scandium orthoaluminate (ScAlO₃) in I4/mcm
functional: PBEsol
D_calc: 4.267 g cm⁻³
mean distance to the closest neighbouring atom: 1.909 angstrom
lattice constant a: 5.105 angstrom
lattice constant c: 7.164 angstrom
average distance from the Sc site to its 8 nearest neighbors: 2.367 angstrom
lab value: ScAlO3 (perovskite, Pnma): density = 4.28 g/cm³

cubic SrVO3 in Pm-3m
functional: PBE
D_calc: 5.385 g cm⁻³
mean distance to the closest neighbouring atom: 2.090 angstrom
lattice constant a: 3.860 angstrom
average distance from the V site to its 6 nearest neighbors: 1.930 angstrom
lab value: a = 3.842 Å (cubic perovskite, powder X-ray diffraction)

NbLu₃O₇ in Cmcm
functional: PBE
D_calc: 8.783 g cm⁻³
mean distance to the closest neighbouring atom: 2.067 angstrom
lattice constant a: 10.37 angstrom
unit cell dimension b: 7.230 angstrom
lattice constant c: 7.363 angstrom
average distance from the Lu site to its first coordination shell: 2.301 angstrom

InAl3P2As2 in I212121
functional: PBEsol
D_calc: 3.713 g cm⁻³
mean distance to the closest neighbouring atom: 2.421 angstrom
lattice constant a: 5.670 angstrom
unit cell dimension b: 5.672 angstrom
lattice constant c: 22.67 angstrom